Simulation summary

- GeTe [R3m], polar rhombohedral structure, in shear on (0001) along [-12-10], other stresses relaxed: r2SCAN meta-GGA strain normal to the plane (at 1.4% shear strain) 0.0 %, strain normal to the plane (at 3.5% shear strain) 0.2 %, strain normal to the plane (at 4.4% shear strain) 0.2 %, strain normal to the plane (at 5.2% shear strain) 0.2 %, strain normal to the plane (at 5.7% shear strain) -0.2 %